According to PBEsol, a (001) slab of HfCrP (about 8 Å thick, with niobium in place of the outermost hafnium) (remark: doubtful) has a net spin moment of 0.1 μB per atom.